DFT results

A (100)-oriented surface of Sc3In2N5 (scandium indium nitride) (C2/m, No. 12) (4.7 Å film) was studied in PET-OMat-S+D3(BJ) (machine-learned potential), where its surface energy equals 3.16 J/m2.
Within DFT (PBEsol), a neutral Li-on-Nb antisite in KLi4NbO5 (potassium lithium niobium oxide) (P-1, No. 2) (44-atom cell, from the pure elements) is found to have a defect formation energy of 12.40 eV.
Si4GeC3 (P-43m, No. 215) was studied in DFT (PBEsol), where its highest zone-centre vibration of the computed cell equals 650.3 cm⁻¹ and its energy of mixing from SiC and SiGe in the F-43m structure equals 388.9 meV/atom.
alpha-Ga2O3 (0001) (9.0 Å film) was studied in DFT (PBEsol), where its mean distance to the nearest neighbour equals 1.880 Å, its distance between the film's outermost nuclei equals 6.840 Å and its shortest distance between two atoms equals 1.782 Å.